Computed values

When an O atom (bonded to 2 Ga and 1 Zn; 3.31 Å from the defect) at an O vacancy holding one H (charge -1; as H on metal; the missing O was bonded to 2 Ga and 1 Zn; nearest metals Ga at 1.4 Å, Zn at 1.5 Å, Ga at 2.1 Å, Zn at 3.1 Å and Ga at 3.3 Å) in amorphous ternary oxide containing gallium and zinc in a mole ratio of 2 to 1 is calculated with LAK on r²SCAN geometries (remark: such values missed their lab check; a learned potential made the glass; metals trap two of the electrons, and in HSE06 such forms are almost never as stable as charge +1), the C_Q(¹⁷O) is 4.07 MHz.

When an O vacancy (charge +1; the missing O was bonded to 1 In and 2 Ga; nearest metals Ga at 1.7 Å, In at 2.1 Å, Ga at 2.3 Å, Ga at 3.2 Å and Ga at 3.7 Å) in amorphous oxide with a metal composition of In:Ga:Zn = 2:3:1 is calculated with HSE (remark: not checked against measurements; a learned potential made the glass), the relative energy E_rel (zero at the mean of the two neighboring charge states, positive for a never-stable form) is 0.66 eV.

We ran r²SCAN+rVV10 on Au-alloyed Ir(111), with a top-layer Au fraction of 0.25 (remark: the added element's arrangement is assumed) and found that its electron work function is 5.54 eV.

When the bond scission of adsorbed SiH2Br2 that gives SiHBr2* and H* on molybdenum (110) is calculated with harmonic transition-state theory on RPBE//rev-vdW-DF2 (remark: it probably has a faster way to split; the saddle is mainly another motion than the bond's breaking; further bonds break past the saddle), the log10 of the forward rate constant in s⁻¹ at 200 °C is 11.2, the log10 of the forward rate constant in s⁻¹ at 300 °C is 11.4, the log10 of the forward rate constant in s⁻¹ at 400 °C is 11.7, the log₁₀(k_−1/s⁻¹), reverse step, per site with θ = 1 for each reacting adsorbate, T = 300 °C is 11.2 and the log10 of the fraction of gas-phase collisions with the surface that lead to reaction at 300 °C is 0.0.

When HfO2:(Sc,F) in the polar Pca2₁ phase, 3.12% cation-site Sc and 1.56% anion-site F (stress-free, one quasi-random Hf31ScO63F cell) is calculated with r²SCAN+rVV10, the average low-frequency dielectric constant at constant strain is 20.7, the static k value along the long a-axis at fixed strain is 18.5, the static dielectric constant along b at fixed strain is 22.3 and the εc at fixed strain (static, polar axis) is 21.3.

When a Ga dangling bond (backed by three N) with added H near the interface of SiO2 on the polar faces of GaN (0.7 Å into the GaN from interface 1, the Ga face, (0001), of GaN against SiO2) is calculated with HSE (remark: one site in one model; shallow levels aren't counted; a lower structure may be missing; the passivant doesn't stay bonded at the defect; the defect moves or rebonds away from this site; its depth differs with its charge), the thermodynamically stable charge state for EF at the GaN valence band maximum is 2 e and the stable charge state at the CBM of GaN is 0.00 e.

We ran LAK on r²SCAN geometries on S-doped InP (F-43m, 3.1×10²⁰ cm⁻³, 1.56% of P sites substituted) (periodic array of neutral dopants, at the undoped r2SCAN+rVV10 lattice, no spin-orbit coupling) (remark: not checked against measurements) and found that its rigid-band Fermi level above the CBM of the pristine host at the same electron density is 0.729 eV and its rigid-band DOS at EF of the host at the same n-type carrier concentration is 2.4e+21 per eV per cm³.

When MoCl5 adsorbed on a full inhibitor layer of pentanenitrile (bound by BuCN → C5H8N* + ½ H2; 2.7 per nm²), less one molecule per cell, on clean W(110) surface (1.48 nm² cell, gas at 10 Pa) is calculated with transition-state theory on optB88-vdW//r²SCAN+rVV10 (remark: not checked against measurements; its electronic state is in doubt; with estimated vibrations), the log10(θ) at adsorption-desorption equilibrium for the intact molecule, 400 °C, reactions ignored is 0.0.

When HfF4 on a Si(100)-(2×1) slab whose dimer atoms each carry one Cl (coverage 0.85 per nm², reacted: HfF4Cl (with Cl from the surface, on Si)) is calculated with r²SCAN+rVV10 (remark: not checked against measurements; other products may be lower), the energy of reactive adsorption from the gas phase, negative for exothermic adsorption is -0.79 eV.

When amorphous Mo54Si36C10 (melt-quenched) is calculated with r²SCAN on PBEsol geometries (remark: a learned potential made the glass), the approximate molybdenum share of the summed partial densities of states at the Fermi energy is 94 %, the approximate silicon share of the summed partial densities of states at the Fermi energy is 4 % and the approximate carbon share of the summed partial densities of states at the Fermi energy is 1 %.

When scission of surface-bound CH3CH(CH3)NCHCO into surface-bound CH3CH(CH3)NCH and CO on Ni(111) is calculated with optB88-vdW//rev-vdW-DF2 (remark: not checked against measurements), the reaction energy with each species adsorbed separately is -0.87 eV.

When an O atom (bonded to 1 Ga and 2 Zn; 3.72 Å from the defect) at interstitial H (charge +1; as a hydroxyl; nearest metals Zn at 2.3 Å, Zn at 2.4 Å, Ga at 2.5 Å, Zn at 2.5 Å and Zn at 2.6 Å) in amorphous ternary oxide containing gallium and zinc in a mole ratio of 1 to 2 is calculated with r²SCAN (remark: not checked against measurements; a learned potential made the glass; without the cell's charged background, about 0.2 eV higher per unit of positive charge; with the core hole its sign may differ), the ΔEB(O 1s, initial state) with respect to the pristine-film O average is -0.17 eV and the change in the atom's initial-state O 1s binding energy on introducing the defect is 0.00 eV.

When the bound He–vacancy pair, with the vacancy on the Ru site, in cubic RuAl (Pm-3m) is calculated with r²SCAN+rVV10 on rescaled r²SCAN geometries (remark: not checked against measurements), the log10 of the vacancy concentration per host atom required to trap 50% of the He at 100 °C is -42.5, the log10 of the vacancy concentration per host atom required to trap 50% of the He at 400 °C is -23.5 and the log10 of the vacancy concentration per host atom required to trap 50% of the He at 800 °C is -14.8.

When Rh adatom (single atom) on defect-free freestanding graphene is calculated with r²SCAN+rVV10 (remark: this method missed its lab check), the binding energy at the most stable site, relative to the free atom (positive = bound) is 1.39 eV, the transition-state energy for penetration relative to the free atom is 7.07 eV, the energy of the Rh atom at its global minimum site, bulk Rh as reference is 4.40 eV and the formation energy of the pass-through transition state, referenced to bulk Rh is 12.86 eV.

We ran r²SCAN ΔSCF on r²SCAN+rVV10 geometries on a surface N atom (bonded to 2 H and Si, and to Cl of the adsorbate; 0.9 Å below the adsorbate-free surface's top heavy atom) beside intact adsorbed Cl2 on amorphous Si3N4 with areal densities of 4.3 × 10¹⁴ NH2/cm² and 4.3 × 10¹⁴ NH/cm² (coverage 0.86 per nm²) (remark: its lab check passed, but had no case like this; one small patch, and a learned potential made the glass; the surface is metastable, as it has a lower form) and found that its EB(N 1s) (adsorbate-free surface E_vac = 0, calibrated to one experimental line) is 403.31 eV, its XPS chemical shift of N 1s from the substrate component is 2.29 eV, its N 1s initial-state shift vs. the substrate line is 2.33 eV and its N 1s final-state shift vs. the substrate line is -0.04 eV.

When the gas-phase dissociative ionization e⁻ + IrCp(NH3) → IrCp⁺ + NH3 + 2 e⁻ is calculated with B2GP-PLYP-D3(BJ)//ωB97X-D3(BJ) (remark: not checked against measurements), the thermochemical threshold at 0 K is 7.99 eV.

When scission of surface-bound CH2C(O)CHC(O)O into surface-bound CH2C(CH)O and CO2 on Cu(111) is calculated with rev-vdW-DF2 (remark: this method missed its lab check), the activation energy from the adsorbed reactant is 1.07 eV.

When gaseous AuBr (name: gold monobromide) is calculated with binary-encounter-Bethe (BEB) theory on Hartree-Fock orbitals with an ωB97M-V threshold (remark: not checked against measurements; its ionization threshold is unsure; Hartree-Fock's electronic state may differ from DFT's), the maximum total ionisation cross section by electron impact is 10.3 Å² and the E(σ_max) for electron-impact ionization is 66 eV.

We ran r²SCAN on a nitrogen atom occupying an oxygen lattice site in alpha-Al2O3 (R-3c) (in its lowest form at each charge) (remark: the spin is unsure; not checked against measurements) and found that its V_rel (q = +1, EF = VBM) is 3.9 Å3, its relaxation volume ΔV_rel of the +1 charge state, Fermi energy at the conduction band edge is 11.8 Å3, its change in formation energy per unit tensile biaxial strain in the (001) plane for charge state +1 with the Fermi level at the valence band maximum is -72 meV/%, its dE_f/dε for uniaxial stress ∥ [100] (ε > 0 in tension, q = +1, EF = E_VBM, min. over orientations) is -47 meV/% and its upper limit over orientations of the formation energy vs. tensile strain slope, uniaxial stress along [100], charge +1, Fermi energy at the valence band edge is -8 meV/%.

We ran ωB97M-V//ωB97X-D3(BJ) on gaseous Bi(OtBu) (name: (tert-butoxo)bismuth) and found that its weight of Bi-centered 6p orbitals in the relaxed anion's excess-electron orbital is 94 % and its √⟨r²⟩ of the excess-electron orbital at the anion's equilibrium structure is 2.1 Å.

When the aqueous cleavage of the Ge-Si bond of GeH-Si at a corner of a ten-atom cage cut from silicon and capped with H, as on a (111) face, with Si elsewhere (a cluster model of SiGe) by F⁻ (3 further explicit waters, etchant at 1 mol/L, direct path with no adduct) is calculated with ωB97M-V/SMD//B3LYP-D4 (remark: this method missed its lab check), the electronic energy of the pre-reaction complex with respect to the separated reactants is -28.9 kJ/mol, the electronic energy of the first transition state relative to the separated reactants (Ge-F forms, Ge-O forms and Ge-Si breaks) is 106.9 kJ/mol, the electronic energy ΔE of the intermediate (scissile bond broken, incoming group attached to the center) with respect to the free reactants is 94.6 kJ/mol, the electronic energy of TS2 (H transfer) relative to the separated reactants is 119.6 kJ/mol and the Eel(product complex) − Eel(separated reactants) is 15.1 kJ/mol.

We ran PBEsol at r²SCAN's lattice on a strontium atom occupying a hafnium lattice site next to a carbon atom occupying an oxygen lattice site in baddeleyite-type HfO2 (charge -2, at a 3-fold site of O, C1 symmetry) and found that its bond length r(C–O) in the defect centre is 1.600 Å.

When the gas-phase silylation Pt(acac)2 + SiH4 → Pt(SiH3)(acac) + Hacac (Hacac: acetylacetone (enol), acac: acetylacetonate) is calculated with ωB97X-D3(BJ), the entropy of the singlet transition state for step 1 of 2 relative to the separated reactants at 298 K and 1 bar is -110.3 J/(mol K) and the ΔZPE‡ relative to separated reactants (singlet path, step 1 of 2) is 0.1 kJ/mol.

We ran transition-state theory on PBE0-D3(BJ) on r²SCAN+rVV10 geometries on one CO molecule in regular-density glassy SiO2 (structure created by bond switching) (remark: not checked against measurements; the glass is a bond-switching model; uncertain by an order of magnitude or more; a real film may be far more permeable) and found that its dilute-gas permeability at 25 °C (log10 of the value in mol/(m s Pa), median of 5 cells) is -28.8, its dilute-gas permeability at 200 °C (log10 of the value in mol/(m s Pa), median of 5 cells) is -24.0, its dilute-gas permeability at 400 °C (log10 of the value in mol/(m s Pa), median of 5 cells) is -21.4 and its dilute-gas permeability at 900 °C (log10 of the value in mol/(m s Pa), median of 5 cells) is -18.8.